{"formula": "gaseous RuO2Br⁺", "case": "triplet, cation of: bromodioxoruthenium", "xc": "ωB97X-D3(BJ)", "remark": "a ground state's spin is unsure", "Ru partial atomic charge (Hirshfeld) [e]": 1.00, "charge on each oxygen atom by Hirshfeld partitioning [e]": -0.12, "Br partial atomic charge (Hirshfeld) [e]": 0.24, "Ru Hirshfeld spin population": 1.15, "Hirshfeld spin population on each O atom": 0.18, "Br Hirshfeld spin population": 0.49}
{"formula": "gaseous RuO(OH)2", "case": "name: dihydroxooxoruthenium", "xc": "ωB97X-D3(BJ)", "remark": "a ground state's spin is unsure", "Ru partial atomic charge (Hirshfeld) [e]": 0.72, "Hirshfeld atomic charge of the terminal O on the Ru centre [e]": -0.32, "partial charge per OH ligand by Hirshfeld partitioning [e]": -0.20, "Ru Hirshfeld spin population": 1.51, "unpaired spin population on the terminal O of the central Ru from Hirshfeld analysis": 0.39, "Hirshfeld spin population per hydroxo ligand": 0.05}
{"formula": "gaseous RuF", "case": "name: ruthenium monofluoride", "xc": "ωB97X-D3(BJ)", "Ru partial atomic charge (Hirshfeld) [e]": 0.38, "F partial atomic charge (Hirshfeld) [e]": -0.38, "Ru Hirshfeld spin population": 2.89, "F Hirshfeld spin population": 0.11}
{"formula": "gaseous Ru(C2Me2)(CO)4⁻", "case": "doublet, in loosely held pieces, anion of: (2-butyne)tetracarbonylruthenium", "xc": "ωB97X-D3(BJ)", "Ru partial atomic charge (Hirshfeld) [e]": 0.07, "Ru Hirshfeld spin population": 0.34}
{"formula": "gaseous Ru(MeCp)(NH2)⁻", "case": "doublet, anion of: amido(methylcyclopentadienyl)ruthenium", "xc": "ωB97X-D3(BJ)", "Ru partial atomic charge (Hirshfeld) [e]": 0.05, "sum of Hirshfeld atomic charges over the MeCp ligand [e]": -0.68, "sum of Hirshfeld atomic charges in the amido ligand [e]": -0.37, "Ru Hirshfeld spin population": 0.82, "Hirshfeld-partitioned spin population of the methylcyclopentadienide ligand": 0.14, "Hirshfeld spin population of the amido group": 0.05}
{"formula": "gaseous Ru(CO)2(PH3)", "case": "name: dicarbonyl(phosphine)ruthenium", "xc": "ωB97X-D3(BJ)", "Ru partial atomic charge (Hirshfeld) [e]": 0.08, "lowest CO ligand charge (Hirshfeld) [e]": -0.17, "highest sum of the C and O Hirshfeld charges within one carbonyl ligand [e]": -0.10, "total Hirshfeld charge q of the PH3 moiety [e]": 0.18}
{"formula": "gaseous RuH4⁺", "case": "doublet, rearranged, cation of: ruthenium tetrahydride", "xc": "ωB97X-D3(BJ)", "Ru partial atomic charge (Hirshfeld) [e]": 0.73, "charge on each hydrogen atom by Hirshfeld partitioning [e]": 0.07, "Ru Hirshfeld spin population": 0.98, "Hirshfeld spin population on each H atom": 0.01}
{"formula": "gaseous RuI2(CO)2⁻", "case": "doublet, anion of: dicarbonyldiiodoruthenium", "xc": "ωB97X-D3(BJ)", "Ru partial atomic charge (Hirshfeld) [e]": 0.19, "charge on each iodine atom by Hirshfeld partitioning [e]": -0.43, "Hirshfeld charge q(CO) of each carbonyl ligand [e]": -0.17, "Ru Hirshfeld spin population": 0.99, "Hirshfeld spin population on each I atom": 0.00, "ρ_spin per CO ligand (Hirshfeld)": 0.00}
{"formula": "gaseous Ru(Me-amd)(CO)⁻", "case": "triplet, anion of: carbonyl(N,N'-dimethylacetamidinato)ruthenium", "xc": "ωB97X-D3(BJ)", "Ru partial atomic charge (Hirshfeld) [e]": -0.02, "Hirshfeld charge on the N,N'-dimethylacetamidinato ligand [e]": -0.49, "net Hirshfeld charge on coordinated CO [e]": -0.48, "Ru Hirshfeld spin population": 1.85, "Hirshfeld spin population on the N,N'-dimethylacetamidinato ligand": 0.13, "Hirshfeld spin density on the CO ligand": 0.02}
{"formula": "gaseous RuOBr4", "case": "name: tetrabromooxoruthenium", "xc": "ωB97X-D3(BJ)", "Ru partial atomic charge (Hirshfeld) [e]": 0.57, "O partial atomic charge (Hirshfeld) [e]": -0.13, "charge on each bromine atom by Hirshfeld partitioning [e]": -0.11}
{"formula": "gaseous Ru(CO)2(PF3)", "case": "name: dicarbonyl(trifluorophosphine)ruthenium", "xc": "ωB97X-D3(BJ)", "Ru partial atomic charge (Hirshfeld) [e]": 0.16, "Hirshfeld charge q(CO) of each carbonyl ligand [e]": -0.09, "net charge on the trifluorophosphine ligand from Hirshfeld population analysis [e]": 0.02}
{"formula": "gaseous RuI2(CO)4⁻", "case": "doublet, in loosely held pieces, anion of: tetracarbonyldiiodoruthenium", "xc": "ωB97X-D3(BJ)", "Ru partial atomic charge (Hirshfeld) [e]": 0.18, "charge on each iodine atom by Hirshfeld partitioning [e]": -0.38, "Ru Hirshfeld spin population": 0.60, "Hirshfeld spin population on each I atom": 0.06}